a (0001)-oriented Rh$_2$NiAl$_4$ surface (space group R$\bar{3}$m) (13.3 Å slab) was studied in HSE06 hybrid DFT, where its work function φ equals 4.3 eV.
Within BEEF-vdW, the (110) surface of TiVFeCo (space group F-43m) (8.2 Å film) is found to have a mean density of states in a window of roughly ±0.2 eV centred on E$_F$ of 0.961 states/eV per atom, a spin polarization near the Fermi level of 29.82 % and a maximum atom-resolved spin moment of 1.019 μ_B.
Ni4Pd3Al (space group Fmmm) was studied in r2SCAN meta-GGA (remark: doubtful), where its mean density of states in a window of roughly ±0.4 eV centred on E$_F$ equals 0.833 states/eV per atom.
Within MACE-MPA-0 (machine-learned potential), ZrTaRu (space group I4mm) is found to have a Hill shear modulus of 67.05 GPa, a Hill-averaged Young's modulus of 180.0 GPa, an elastic stiffness c11 of 340.1 GPa, an elastic stiffness c12 of 147.6 GPa, an elastic stiffness c13 of 141.0 GPa and an elastic stiffness c33 of 218.5 GPa.